Computed values

amorphous HfO2 with 6.7×10¹⁴ OH/cm², reaction [C5H7O2]* + Hf(MeCp)2Me2 → Me* + [C5H7O2]Hf(MeCp)2Me* (Hf(MeCp)2Me2 = dimethylbis(methylcyclopentadienyl)hafnium) at a full inhibitor layer of acetylacetone (enol) (bound by Hacac + OH* → C5H7O2* + H2O; 3.3 per nm²), less one molecule per cell,, 1.19 nm² surface unit cell, gas-phase pressure of 10 Pa by transition-state theory on r2SCAN+rVV10 (remark: not checked against measurements; an unconfirmed saddle; one patch of a glass that a learned potential made; the product can fall back, so it assumes a further step that takes 1 s; with estimated vibrations) -> log10 of the net rate per site in s⁻¹ at 150 °C, ignoring competing reactions -21.5, log10 of the net rate per site in s⁻¹ at 250 °C, ignoring competing reactions -20.4, log10 of the net rate per site in s⁻¹ at 350 °C, ignoring competing reactions -19.7
bare TiN(100) slab, SiH3(NSi2H6) adsorbed on a full inhibitor layer of butanethiol (bound by BuSH → C4H9S* + ½ H2; 5.6 per nm²), 1.78 nm² supercell by optB88-vdW//r2SCAN+rVV10 (remark: not checked against measurements; the reference layer relaxed to a lower form) -> molecular adsorption energy (negative if bound) -0.46 eV
(110)-oriented W with a (2×1) superstructure of O in threefold hollows (one O per two surface W atoms), inhibitor layer of butanethiol (bound by BuSH → C4H9S* + ½ H2), 1.70 nm² supercell by optB88-vdW//r2SCAN+rVV10 (remark: r2SCAN+rVV10 missed its lab check on layers' densities and losses) -> saturation coverage, until sites run out or further molecules gain over 1.3 eV less than the first 5.3 molecules per nm²
hydroxylated rutile SnO2(110), with 4.7 terminal OH and 4.7 bridging OH per nm², HfCl4 adsorbed on a full inhibitor layer of (dimethylamino)trimethylsilane (bound by SiMe3(NMe2) + H* → SiC3H9* + C2H7N; 2.3 per nm²), 1.29 nm² cell, gas at 10 Pa by transition-state theory on optB88-vdW//r2SCAN+rVV10 (remark: not checked against measurements; sensitive to the slab's thickness; with estimated vibrations) -> log10 of the equilibrium fractional coverage by the intact molecule at 250 °C, ignoring reactions -9.7
amorphous SiO2 after drying, with exposed, strained Si and a free OH coverage of 1.4 per nm², reaction RuCp2 → Ru(C5H5)* + C5H5* (opening one of the surface's Si-O bonds; RuCp2 = bis(cyclopentadienyl)ruthenium), 1.45 nm² supercell by r2SCAN+rVV10 (remark: not checked against measurements; one patch of a glass that a learned potential made; the slab has a lower form) -> reaction energy from the separated reactants to the adsorbed products 0.00 eV
amorphous WO3 with 4.1 × 10¹⁴ OH/cm² (model of W native oxide), (1-ethyl-1,4-cyclohexadiene)(ethylbenzene)ruthenium adsorbed, 1.46 nm² supercell by r2SCAN+rVV10 (remark: an electron probably moves on adsorption; crowded by its periodic images; one patch of a glass that a learned potential made; the adsorbed molecule is an ion) -> harmonic adsorption entropy at 250 °C and 1 bar -191 J/(mol K)
Mo(110), with half a layer of O in threefold hollows (2×1), reaction Hf(NMe2)4 → C8H23HfN4* + H* (by C-H scission, on the surface's metal atoms; Hf(NMe2)4 = tetrakis(dimethylamido)hafnium) at a full inhibitor layer of butanethiol (bound by BuSH → C4H9S* + ½ H2; 5.0 per nm²), 1.82 nm² cell by r2SCAN+rVV10 (remark: an unconfirmed saddle; its electronic state is in doubt) -> interatomic distance between the reacting carbon and hydrogen atoms at the transition state 2.25 Å, interatomic distance between the reacting hydrogen and molybdenum atoms at the transition state 1.77 Å, interatomic distance between the reacting carbon and molybdenum atoms at the transition state 3.59 Å
bare cubic TaN(100), distorted, reaction RuCpEt(CO)2 → Ru(C5H5)(CO)2* + Et* (RuCpEt(CO)2 = dicarbonyl(cyclopentadienyl)(ethyl)ruthenium), 1.54 nm² surface unit cell, gas-phase pressure of 10 Pa by transition-state theory on rev-vdW-DF2//r2SCAN+rVV10 (remark: this method missed its lab check on sticking probabilities; a structure isn't fully relaxed; its electronic state is in doubt; the ideal slab's distortion is peculiar to this cell) -> log10 of the net rate per site in s⁻¹ at 150 °C, ignoring competing reactions 4.2, log10 of the net rate per site in s⁻¹ at 250 °C, ignoring competing reactions 4.2, log10 of the net rate per site in s⁻¹ at 350 °C, ignoring competing reactions 4.1, log10 of the net rate per site in s⁻¹ at 450 °C, ignoring competing reactions 4.1
clean Cu(111), reaction HfCp2Me2 → HfC11H13* + CH3* (HfCp2Me2 = bis(cyclopentadienyl)dimethylhafnium) at a full inhibitor layer of aniline (bound by aniline → C6H6N* + ½ H2; 5.4 per nm²), 1.48 nm² supercell by optB88-vdW//r2SCAN+rVV10 (remark: not checked against measurements; a surface atom is drawn up, over an unknown barrier; the top may be a constrained point on the way into the layer) -> ΔE‡ relative to the separated reactants 3.47 eV, TS energy on the inhibited surface relative to that on the uninhibited surface, each at its best site 3.51 eV
wurtzite CoO(0001) with 5.7 bridging OH per nm² (a model of cobalt's native oxide), carrying the product of O-H* + RuCpEt(CO)2 → O-RuEt(CO)2* + CpH, H2 adsorbed, 1.40 nm² surface unit cell, gas-phase pressure of 10 Pa by transition-state theory on HSE06-D3(BJ)//r2SCAN+rVV10 (remark: not checked against measurements) -> log10 of the equilibrium fractional coverage by the intact molecule at 250 °C, ignoring reactions -7.4
bare Ru(0001), reaction MoOCl4 → MoCl4* + O*, 1.01 nm² cell, gas at 10 Pa by transition-state theory on rev-vdW-DF2//r2SCAN+rVV10 (remark: this method missed its lab check on sticking probabilities; a higher saddle may lie on the way; a lower path may exist; a lower, reacted state exists; with estimated vibrations) -> log10 of the net rate per site in s⁻¹ at 150 °C, ignoring competing reactions 4.2, log10 of the net rate per site in s⁻¹ at 250 °C, ignoring competing reactions 4.2, log10 of the net rate per site in s⁻¹ at 350 °C, ignoring competing reactions 4.1, log10 of the net rate per site in s⁻¹ at 450 °C, ignoring competing reactions 4.1
hydroxylated monoclinic ZrO2(-111), with 4.5 bridging OH per nm², reaction MoCl5 → MoCl4* + Cl* at a full inhibitor layer of butanal (bound by butanal + H* → C4H9O*; 3.0 per nm²), less one molecule per cell,, 1.33 nm² cell, gas at 10 Pa by transition-state theory on rev-vdW-DF2//r2SCAN+rVV10 (remark: not checked against measurements; an unconfirmed saddle; the true top may be higher; with estimated vibrations) -> log10 of the reaction probability per impingement at T = 400 °C 0.0